Computed values

[r2SCAN+rVV10] TlSrCl3 (Cmcm): E_f = -2.21 eV atom⁻¹
[r2SCAN+rVV10] RhTe6I3 (R-3c): E_f = -0.24 eV atom⁻¹
[r2SCAN+U+rVV10] CrHBr4 (C2/c, monoclinic): E_f = -0.69 eV atom⁻¹
[r2SCAN] Li2MgSbH (P4/mmm, tetragonal): E_f = -0.54 eV atom⁻¹
[r2SCAN] HfTiZnC (R3m): E_f = -0.62 eV atom⁻¹
[r2SCAN] TiVCP (P-6m2, hexagonal): E_f = -0.97 eV atom⁻¹
[r2SCAN] monoclinic ErP5O14: E_f = -2.55 eV atom⁻¹
[r2SCAN+rVV10] ordered Rb0.5K0.5PbBi (Imm2, orthorhombic): E_f = -0.36 eV atom⁻¹
[r2SCAN] PdCu14Al (Amm2): E_f = -0.08 eV atom⁻¹
[r2SCAN+U] CuMnAsO6 (P-31c, trigonal): E_f = -1.24 eV atom⁻¹
[r2SCAN] Sc6MnZn5 (Immm): E_f = -0.33 eV atom⁻¹
[r2SCAN] Cs2KBO3 (C2, monoclinic): E_f = -2.05 eV atom⁻¹
[r2SCAN] Pb2PdUS5 (Cmc21, orthorhombic): E_f = -0.91 eV atom⁻¹
[r2SCAN] K4AgNp3O12 (Im-3m, cubic): E_f = -2.56 eV atom⁻¹
[r2SCAN+rVV10] EuSn2P2 (R-3m, rhombohedral): E_f = -0.65 eV atom⁻¹
[r2SCAN] ZrPd9Te2 (P4/mmm): E_f = -0.40 eV atom⁻¹